First-principles data

| compound | symmetry | case | functional | remark | result |
|---|---|---|---|---|---|
| the aqueous oxidation of the Ge-Ge bond of GeH2(OH)-GeH3 (a cluster model of germanium) by H2O2 with HF | - | 3 further explicit waters, etchant at 1 mol/L, its parts already together, multistep oxidation | LC-ωPBE-D3(BJ)/SMD//B3LYP-D4 | this method missed its lab check; no saddle was found, so a constrained structure stands in for it | Gibbs free energy of the first transition state (Ge-O bond formation and H transfer) relative to the separated reactants at 25 °C 56.8 kJ mol⁻¹ |
| amorphous indium-gallium oxide (1:2 In:Ga) | - | Ga atom (bonded to 4 O; to 5 O without the defect; 3.31 Å from the defect) at an O vacancy with one H 2.3 Å away (charge -1; as H on metal; the missing O was bonded to 1 In and 3 Ga; the metals nearest to the vacant site are Ga at 1.6 Å, Ga at 1.7 Å, Ga at 2.3 Å, In at 2.7 Å and Ga at 3.3 Å) | r²SCAN | such values missed their lab check; a learned potential made the glass; metals trap two of the electrons, and in HSE06 such forms are almost never as stable as charge +1 | ⁷¹Ga quadrupole coupling constant (C_Q) -14.2 MHz; electric field gradient asymmetry parameter 0.71 |
| HBr-treated Al2O3(1-102) (alpha phase, bare before treatment, 6.6 molecules adsorbed per nm²) | - | 1.22 nm² cell | HSE06//r2SCAN+rVV10 | a rebuilt layer, which a real surface needn't reach | highest occupied energy level in the top half of the slab with respect to vacuum -7.75 eV; conduction band edge of the slab's upper half on the absolute (vacuum) scale -2.28 eV |
| Cu occupying W sites at the coincidence-lattice interface of tetragonal WSi2(110) against N-terminated TiN(111) | - | one solute atom per 0.71 nm², matched at 4:9 surface cells, rotated by 0.2°, TiN strained by 1.2% and 0.4% | GGA-PBEsol | the same calculation in r2SCAN missed its lab check; an idealized interface, with no sites tried inside the TiN; the fracture surfaces are metastable | effect of solute on work of separation, per solute atom, Rice-Wang (positive = cohesion-enhancing, negative = embrittling), WSi2-side fracture surface carrying the solute -1.88 eV |
| amorphous InGaZnO_x (In/Ga/Zn molar ratio 1/1/4) | - | O atom (neighbours Ga at 1.88 Å (which has 4 O), Zn at 2.00 Å (4 O), In at 2.21 Å (6 O), Zn at 2.35 Å (4 O)), defect-free, quenched sample 6, 1 eV broadening, energy scale calibrated to ZnO's measured peak | LAK with a full core hole on r2SCAN geometries | not checked against measurements; a learned potential made the glass | oxygen K-edge photoabsorption cross section at peak 1 of 3 1.32 Mb; X-ray absorption cross-section σ at the 2nd of 3 O K-edge peaks 0.62 Mb; O K-edge absorption cross section at the 3rd of 3 peaks 0.42 Mb |
| amorphous SiO2 with 4.1 OH per nm² | - | band of the scissor of CH2 bonded to C and Si (one mode per cell) at the reacting site before the step O-H* + O-Si(nPr)Cl2* → (O)2Si(nPr)Cl* + HCl (earlier: Si(nPr)Cl3 binds at O-H and loses Cl as HCl), 1.5 nm² cell | r2SCAN+rVV10 | not checked against measurements; one small patch, and a learned potential made the glass | infrared intensity per cell for polarization perpendicular to the surface 0.1 km/mol |
| ZrO2 (zirconium(IV) oxide) | Pca21 | polar orthorhombic structure, axes b < c < a, in tension along [001], other stresses relaxed | r²SCAN | - | volume strain εV in tension at ε = 1% 0.5 %; volume strain εV in tension at ε = 2.5% 1.4 %; volume strain εV in tension at ε = 5% 2.7 %; volume strain εV in tension at ε = 6.2% 3.3 %; volume strain εV in tension at ε = 7.5% 3.8 %; volume strain εV in tension at ε = 7.9% 3.9 % |
| elementary step HCOOH* → CHOH* + O* on CH2CHCH2-covered Ru(0001) with 2.9 preadsorbed CH2CHCH2 per nm² | - | 1.02 nm² cell | harmonic transition-state theory on RPBE//rev-vdW-DF2 | any barrier to entering the layer is left out | decadic logarithm of the reactive sticking coefficient at 300 °C in the absence of blocking by the layer -13.7 |
| amorphous indium-zinc oxide (1:3 In:Zn) | - | In atom (bonded to 5 O; to 6 O without the defect; 2.38 Å from the defect) at an O vacancy (charge +2; the missing O was bonded to 1 In and 4 Zn; nearest metals Zn at 2.0 Å, Zn at 2.1 Å, Zn at 2.3 Å, In at 2.4 Å and Zn at 3.0 Å) | r²SCAN | such values missed their lab check, which had only other elements; a learned potential made the glass; includes a lasting rearrangement of the glass; the sign means little, as η is near 1 | ¹¹⁵In C_Q 113 MHz; electric field gradient asymmetry parameter 0.94 |
| reaction Si3H8* → SiH3SiH2SiH2* + H* on Ni-terminated δ-Ni2Si(100) (axes b < a < c) precovered with 5.7 CO per nm² | - | 1.05 nm² cell | RPBE//rev-vdW-DF2 | the layer rearranges into a higher form than its reference, and a lower one may exist | ETS − E(separately adsorbed products) 0.29 eV; ETS relative to the gas-phase reactant -0.06 eV; ΔEa,app (covered − clean), with gas-phase reference states 2.13 eV |
| Si(110) covered with hydrogen except at the reacting site | - | band of the Si-H stretch of SiH bonded to Ge and two Si (one mode per cell) beside the reacting site before the step SiH2Cl2(g) → SiH2Cl* + Cl* (at two bonded surface atoms (bare Si and bare Ge)), 1.3 nm² cell | r2SCAN+rVV10 | - | average length of the stretching bonds 1.497 Å; interatomic force constant along the bond axis, from the Cartesian Hessian 15.6 eV/Å² |
| defect complex of an aluminum vacancy and an added hydrogen atom near the a-Al2O3/a-InGaZnO4 heterointerface | - | 1.8 Å into the amorphous Al2O3 from interface 1 | HSE06 | one site in one model | net magnetic moment (spin only) in charge state -1 1 μ_B; shortest bond length of the H atom, to O, charge state -1 0.986 Å; intrinsic atomic orbital charge, H atom, q = -1 0.41 e; max. Hirshfeld spin per atom (O, q = -1) 0.58 μ_B |